First-principles data

r2SCAN+D3(BJ) predicts that Cd at the Ga position (Cd_Ga) (site 2 of 3) in AlGa₃Cu₄O₈ [No. 10] (site fraction 1/6) has a net spin moment of the cell of 1 μB and a largest spin moment on one atom of 0.119 μB. r2SCAN+rVV10 predicts that Au₂K₈TeCl₅ [No. 65] (distant dopant pair) has a net spin moment of the cell of 2 μB and a largest spin moment on one atom of 0.659 μB. SOGGA gives Cr substituting for Pt in Sn3PtS7Te [R3m] (1 in 4) (remark: doubtful: the moment doesn't fit the electron count, so bands are partly filled on this k-mesh) a net spin moment of the cell of 2.31 μB and a largest spin moment on one atom of 2.717 μB. rev-vdW-DF2 gives a neutral Se vacancy (6-fold site) in Ca2Al2Se5 [P-3m1] (36-atom cell) (remark: doubtful) a net spin moment of the cell of 0.357 μB and a largest spin moment on one atom of 0.008 μB. r2SCAN+rVV10 predicts that Ti at the vanadium position (Ti_V) in VCa₂O₃ [No. 12] (site fraction 1/8) has a net spin moment of the cell of 1 μB and a largest spin moment on one atom of 2.298 μB. LDA predicts that Pb at the Cu position (Pb_Cu) in chalcopyrite CuBS₂ (10% Pb substitution) (remark: doubtful) has a net spin moment of the cell of 0.001 μB and a largest spin moment on one atom of 0.000 μB. GGA-PBEsol predicts that a neutral Cl vacancy (V_Cl) in antarcticite (CaH₁₂O₆Cl₂) (42-site supercell) has a net spin moment of the cell of 0.926 μB and a largest spin moment on one atom of 0.016 μB. HSE predicts that C substituting for B in Rb2B2Se7 [P-1] (1 in 8) (remark: doubtful: two programs disagree under PBEsol) has a net spin moment of the cell of 1 μB. GGA-PBEsol gives Cu substituting for Cd (site 2 of 3) in CdO [R3m] (1 in 21) a net spin moment of the cell of 1.074 μB and a largest spin moment on one atom of 0.597 μB. r²SCAN gives neutral Pb on the In site (Pb_In) in a sheet of PbIn₂F₄ (28-site supercell) (remark: doubtful) a net spin moment of the cell of 0.333 μB and a largest spin moment on one atom of 0.040 μB. rVV10 predicts that P substituting for S (site 1 of 2) in In8TeS2Se5 [P3m1] (1 in 6) (remark: doubtful) has a net spin moment of the cell of 0.125 μB and a largest spin moment on one atom of 0.040 μB. TPSS predicts that a neutral Sc vacancy (V_Sc) in AlGaScN₃ [No. 36] (24-site supercell) has a net spin moment of the cell of 2.998 μB and a largest spin moment on one atom of 0.736 μB. PBEsol+SOC gives Li at the Si position (Li_Si) (site 1 of 2) in coesite (silica) [No. 15] (site fraction 1/8) a net spin moment of the cell of 3 μB, a largest spin moment on one atom of 0.539 μB and a largest orbital moment on one atom, in size of 0.003 μB. r²SCAN predicts that rubidium replacing potassium (6-fold site) in ReK3H6 [Fm-3m] (1 in every 12 substituted) has a net spin moment of the cell of 8 μB and a largest spin moment on one atom of 1.936 μB. r2SCAN+rVV10 predicts that Sb at the S position (Sb_S) (site 4 of 4) in Cd₅MgS₆ [No. 146] (16.7% Sb substitution) has a net spin moment of the cell of 0.999 μB and a largest spin moment on one atom of 0.323 μB. GGA-PBEsol gives a neutral Sb vacancy in NaLi2Sb [Fm-3m] (32-atom cell) (remark: doubtful: the moment doesn't fit the electron count, so bands are partly filled on this k-mesh) a net spin moment of the cell of 0.559 μB and a largest spin moment on one atom of 0.022 μB. r2SCAN+D3(BJ) predicts that Zn at the Al position (Zn_Al) (site 2 of 2) in Al₂B₄N₅As [No. 146] (site fraction 1/8) has a net spin moment of the cell of 1 μB and a largest spin moment on one atom of 0.137 μB. GGA-PBEsol gives Ge at the Al position (Ge_Al) in Al₂Bi₂SrO₇ [No. 155] (site fraction 1/8) (remark: doubtful) a net spin moment of the cell of 0.500 μB and a largest spin moment on one atom of 0.011 μB. r²SCAN predicts that Sb at the Se position (Sb_Se) (site 2 of 3) in Zn₅CdSe₃Te₃ [No. 8] (site fraction 1/9) has a net spin moment of the cell of 0.999 μB and a largest spin moment on one atom of 0.211 μB. r²SCAN predicts that Pb at the In position (Pb_In) in Al₅InSb₆ [No. 156] (site fraction 1/4) (remark: doubtful: the moment doesn't fit the electron count, so bands are partly filled on this k-mesh) has a net spin moment of the cell of 0.561 μB and a largest spin moment on one atom of 0.085 μB. GGA-PBEsol predicts that vanadium at the Ti position in Fe₂TiO₅ (ferric titanate) [No. 15] (site fraction 1/4) has a net spin moment of the cell of 1 μB and a largest spin moment on one atom of 3.389 μB. r2SCAN+rVV10 gives a neutral Cr vacancy (V_Cr) in CrHgF₆ [No. 148] (32-site supercell) a net spin moment of the cell of 2 μB and a largest spin moment on one atom of 0.980 μB. r2SCAN+rVV10 gives C at the N position (C_N) (site 3 of 3) in PbN₃Br [No. 62] (site fraction 1/24) a net spin moment of the cell of 1 μB and a largest spin moment on one atom of 0.262 μB. r²SCAN gives Mg at the Sn position (Mg_Sn) in perovskite barium stannate (site fraction 1/8) a net spin moment of the cell of 2 μB and a largest spin moment on one atom of 0.185 μB.